DFT results

formula; space group; system; theory; remark; result
Rb2FeSe2O6; No. 166; Ag-on-Fe substitution (AgFe), 1 in 4; DFT-r2SCAN; -; "unit-cell edge length a 5.626 Å; c-axis lattice parameter 19.59 Å; mean distance between the dopant and its 6 nearest neighbours 2.548 Å; relative change in volume per atom 1.530 %"
TaSiC2; P-4m2; Zr substituting for Ta, 1 in 8; DFT-r2SCAN; -; substitution energy E_sub -0.49 eV
Ta2RuPt(100) surface; No. 139; 6.1 Å film; HISS+SOC; -; mean density of states in a window of roughly ±0.2 eV centred on EF 0.674 states/eV per atom
L11 PtCu; No. 166; Li-on-Pt substitution (LiPt), 1 in 16; DFT-r2SCAN; -; mean density of states in a window of roughly ±0.4 eV centred on EF 0.470 states/eV per atom
NiFe(100) surface; No. 129; 4.9 Å film; DFT-r2SCAN; -; "mean density of states in a window of roughly ±0.2 eV centred on EF 0.952 states/eV per atom; electron spin polarization in an energy window around EF -67.87 %; maximum spin magnetic moment on a single atom 3.057 μ_B"
Sc2Te3 (scandium sesquitelluride); No. 2; neutral Te monovacancy (VTe) (5-fold site), 30-atom cell; r2SCAN+D3(BJ); doubtful: the moment doesn't fit the electron count, so bands are partly filled on this k-mesh; "total magnetization of the cell 1.167 μ_B; maximum spin magnetic moment on a single atom 0.151 μ_B"
TaNb2Ru5; No. 55; Zr-on-Ta substitution (ZrTa), 1 in 4; MACE-MPA-0 (machine-learned potential); -; substitution energy E_sub 0.18 eV
Y2Au4Zn5; No. 69; neutral Au antisite on the Zn site (AuZn) (site 3 of 3), 33-atom cell, from the pure elements; PET-OMAD-S (machine-learned potential); -; E_f 0.12 eV
LiHf2N3; No. 12; -; DFT-r2SCAN; doubtful; directionally averaged hole effective mass (harmonic mean) 0.770 m₀
Li2BaAs2(100) surface; No. 139; 6.7 Å film; HSE03; -; calculated direct band gap 0.608 eV
Ni5GaSe2; No. 139; two-dimensional crystal, 2 layers; r2SCAN+rVV10; -; "nearest-neighbor distance averaged over all atoms 2.354 Å; thickness between the outermost atoms 15.64 Å; average layer spacing d_avg 9.152 Å"
PtNiRu2; No. 99; -; DFT-r2SCAN; -; "isotropic shear modulus μ (Hill approximation) 147.6 GPa; VRH Young's modulus 377.0 GPa; c11 540.0 GPa; c12 119.7 GPa; c13 208.3 GPa; c33 392.5 GPa"
CaIr2GaSi(100) surface; No. 129; 4.1 Å film; DFT (LDA); -; electron work function 4.06 eV
SrCa2Zn2(100) surface; No. 65; 6.6 Å film; DFT-r2SCAN; -; electron work function 2.66 eV
Y2MnPt3Al4; No. 115; neutral Al monovacancy (VAl) (site 2 of 3), 30-atom cell; DFT-HSE06; -; "mean density of states in a window of roughly ±0.4 eV centred on EF 0.458 states/eV per atom; electron spin polarization in an energy window around EF -1.76 %; total magnetization of the cell 11.01 μ_B; maximum spin magnetic moment on a single atom 4.173 μ_B"
Rh3Al4(0001) surface; No. 166; 6.7 Å film; DFT-PBEsol; -; mean density of states in a window of roughly ±0.2 eV centred on EF 0.506 states/eV per atom